Formula; Symmetry; Case; Method; Remark; Result; experiment
Mg2CuAgAl2; C2/m; -; SevenNet-0 (machine-learned potential); -; "max. Γ phonon freq. (computed cell) 410.6 cm⁻¹; enthalpy of mixing ΔH_mix from the Imma end members MgCuAl and MgAgAl 1.563 meV atom⁻¹"; -
potassium hexafluorotantalate (KTaF6); Fm-3m; -; r2SCAN0; -; calculated electronic band gap 9.90 eV; -
Hf2ZrNbN4; P-6m2; -; r2SCAN+D3(BJ)-ATM+SOC; -; calculated electronic band gap 0.00 eV; -
tin dioxide (SnO2); Pa-3; in the PbO2 lattice; r²SCAN; -; "mean nearest-neighbour distance 2.195 Å; mean bond length between the Sn site and its 6 nearest neighbours 2.195 Å"; -
YZr3; P63/mmc; -; HISS; -; average DOS within approximately ±0.2 eV of the Fermi level 0.611 states/eV per atom; -
tetragonal PTO; -; -; HSE06+BSE; doubtful: the result may have an error that comes from the set-up or the analysis; Eb (lowest direct exciton) 0.452 eV; -
HgZnTe2; P3m1; -; vdW-DF3-opt1; -; volume per atom 31.7 A^3/atom; -
SnSi2; I-4m2; -; GGA-PBEsol; -; minimum optical phonon frequency ω_min at the Γ point (imaginary modes negative) 61.24 cm⁻¹; -
iron(III) oxide (Fe2O3); R-3c; -; HSE03; -; net magnetic moment μ 0.40 Bohr magnetons per atom; saturation moment per atom 0.002 μB (α (hematite), in a saturating field, along perpendicular to [111], weak ferromagnetic moment of canted antiferromagnet)
CsLi2Sb; Pmmn; -; r2SCAN+D3(BJ); doubtful; "one-third of the trace of the high-frequency dielectric tensor 5.695; n∞ (orientational average) 2.386"; -
ZrGe2O6; P-31m; -; HSE; -; calculated smallest direct gap 5.525 eV; -
Hf2Sn; I4/mmm; on the lattice of Ti2Sn; r²SCAN; -; "minimum optical phonon frequency ω_min at the Γ point (imaginary modes negative) 177.0 cm⁻¹; e-ph resistivity at 300 K (I ∥ ab) 34.58 micro-ohm cm; c-axis electron-phonon resistivity at 300 K 18.65 micro-ohm cm; λep 0.191; conduction-electron mean free path at 300 K 11.96 nm"; -